Computed values

| crystal | space group | system | theory | remark | result |
|---|---|---|---|---|---|
| LaScNi₂Al₄ | Amm2 | - | DFT-HSE06 | - | calculated VBM–CBM gap 0.0 eV |
| rock-salt TaO | - | lattice parameters set to TaC values | DFT (LDA) | without LO-TO splitting | ω_max(Γ) 163 cm-1 |
| HgMg₃S₂Te₂ | Cm | - | DFT-PBEsol | - | highest Γ-point phonon frequency of the simulation cell 358.0 cm-1 |
| HfPtAg | I4mm | - | OFR2 | - | density of electronic states g(E) within roughly 0.2 eV on either side of the Fermi level 0.333 states/eV per atom; average electron speed at the Fermi level 5.819 10⁵ m/s |
| InAl₃SbAs₃ | Pm | - | DFT (LDA) | doubtful: it includes the strain energy of another functional's geometry | formation enthalpy -0.3 eV atom⁻¹ |
| Al₂Se₂S | Cm | - | MACE-MPA-0+D3(BJ) (machine-learned potential) | without LO-TO splitting | ω_max(Γ) 441 cm-1 |
| MgAg₂SiSe₄ | I4̄ | - | DFT-r2SCAN | without LO-TO splitting | ω_max(Γ) 397 cm-1 |
| Ba3SrAu2O4I2 | Cm | - | MACE-MPA-0 (machine-learned potential) | - | transverse acoustic velocity vT in polycrystalline form 1.409 km/s; θD from elastic constants 154.3 K |
| BaAu₂B₂ | I4/mmm | - | OFR2 | doubtful: it includes the strain energy of another functional's geometry | formation enthalpy 0.2 eV atom⁻¹ |
| Hf₂TiSe₃Te₃ | P3m1 | at p = 1.5 GPa | N12-SX | - | calculated VBM–CBM gap 0.0 eV |
| Mg₂Cd₂SeTe₃ | Amm2 | - | DFT-r2SCAN | - | electron effective mass 0.16 mₑ |
| Ba2TiSnS6 | Fm-3m | - | MACE-MPA-0 (machine-learned potential) | - | lowest optical-branch frequency at the BZ center (negative for an imaginary mode) -87.75 cm-1 |
| NaTlCaS₂ | C2/m | - | PET-OMAD-S+D3(BJ) (machine-learned potential) | - | formation enthalpy -1.3 eV atom⁻¹ |
| Hf₃SSe₃Te₂ | P3m1 | - | r2SCAN+SOC | - | density of electronic states g(E) within roughly 0.2 eV on either side of the Fermi level 0.180 states/eV per atom |
| KLaHgBr6 | P312 | at 1 GPa | LAK | - | atomic volume 36 A^3/atom |
| Be3CdZn2S6 | P3m1 | - | DFT-PBEsol | - | bulk modulus 80 GPa |
| Sn₂Si₅Ge | Pm | - | PET-OMat-S (machine-learned potential) | - | Hill-averaged shear modulus GH 42.95 GPa; Hill-averaged Young's modulus 105.7 GPa; highest Γ-point phonon frequency of the simulation cell 458.1 cm-1; E_mix (ref. SnGe₃ and SnSi₃, both Pmn21) 8.236 meV per atom; Poisson's ratio (Voigt–Reuss–Hill average) 0.231; empirical Vickers hardness estimate 6.486 GPa |
| NbRhGe | F4̄3m | +1.5% [110] uniaxial strain | DFT (LDA) | - | calculated VBM–CBM gap 0.5 eV |
| IrPtO4 | Cmmm | - | HSEsol | - | atomic volume 10 A^3/atom |
| MgScNO | Pmma | - | BEEF-vdW | - | formation enthalpy -2.2 eV atom⁻¹ |
| MnFe2ZnN | P4/mmm | +2% biaxial strain in the (110) plane, other dimensions held | DFT-r2SCAN | - | density of electronic states g(E) within roughly 0.2 eV on either side of the Fermi level 0.450 states/eV per atom; spin polarization near the Fermi level -66.99 %; maximum spin magnetic moment on a single atom 3.312 μB; strain energy 10.54 meV per atom; average in-plane stress (tensile positive) 6.966 GPa |
| HfMo₅ | P4/mmm | - | DFT-r2SCAN | - | atomic volume 16 A^3/atom |
| AgCuIn₂Te₄ | I4̄2m | - | r2SCAN+D3(BJ) | doubtful: the gap is so narrow that the bands may be inverted | hole eff. mass (directional harmonic avg.) 0.113 mₑ |
| ZnSiO₃ | R3c | - | DFT-r2SCAN | - | hole eff. mass (directional harmonic avg.) 1.984 mₑ |
| PtPd2 | Cmcm | -3% uniaxial strain along [001] | DFT-r2SCAN | - | longest Pt bond length in the first coordination shell 2.850 Å; ⟨ε⊥⟩ 1.448 % |
| TiTaInC | P6̄m2 | - | DFT-r2SCAN | - | atomic volume 15 A^3/atom |
| Ba₄AsSe₂Br | P2/m | lattice parameters set to Ba₄AsSe₂Cl values | DFT-HSE06 | - | mean NN distance 3.265 Å; mean distance between the bromine site and the 6 closest atoms 3.403 Å |
| LaScPt₂Zn | F222 | - | DFT-r2SCAN | - | density of electronic states g(E) within roughly 0.4 eV on either side of the Fermi level 0.657 states/eV per atom |
| BaSrAs2 | P-6m2 | - | DFT-PBEsol | - | lowest optical-branch frequency at the BZ center (negative for an imaginary mode) 94.36 cm-1 |
| CaGa₂S₂Se₂ | Cccm | lattice parameters set to SrGa₂S₂Se₂ values | SevenNet-l3i5 (machine-learned potential) | without LO-TO splitting | ω_max(Γ) 347 cm-1 |
| Ni₄PtAl₅ | P4/mmm | - | DFT-HSE06 | - | atomic volume 12 A^3/atom |
| V₃W₅ | Im3̄m | - | OFR2 | - | density of electronic states g(E) within roughly 0.2 eV on either side of the Fermi level 0.555 states/eV per atom |